Calculated properties

Q: What does a mean-field microkinetic model on rev-vdW-DF2 (worse than guessing on published processes) give for thermal ALD of NiSi on Ni/Si-terminated NiSi(010) (axes b < a < c) from NiCl$_2$, then SiH$_4$ (doses: 10 Pa for 2 s then 100 Pa for 10 s, with 5 s purges) (remark: this model missed its lab check; growth may be false or begin too cold, as the functionals may put it too far downhill; growth from the precursor alone may be false; some by-products' volatility is assumed; saturation is unsure, as dense layers rebuild the surface; by-products leave only because the model's crowding weakens their binding; unlimited, CVD-like growth from an endless supply of gas, off the film's composition; the amount may depend on the film's assumed reach)?
A: The net Ni deposition per ALD cycle at 400 °C is 58 atoms/nm² and the net Si deposition per ALD cycle at 400 °C is 120 atoms/nm².

Task: estimate the result of a mean-field microkinetic model on RPBE//rev-vdW-DF2 (worse than guessing on published processes) for thermal ALD of Ni on Ni(111) from Ni(CO)4, then CH3OH (doses: 10 Pa for 2 s then 100 Pa for 10 s, with 5 s purges) (remark: this model missed its lab check; the model has no sink for the precursor's carbon, so any that stays limits growth; unlimited, CVD-like growth from an endless supply of gas, with solid C favoured).
Answer: net Ni deposition per ALD cycle at 100 °C 740 atoms/nm², net Ni deposition per ALD cycle at 200 °C 80000 atoms/nm², net Ni deposition per ALD cycle at 300 °C 170000 atoms/nm² and net Ni deposition per ALD cycle at 400 °C 160000 atoms/nm²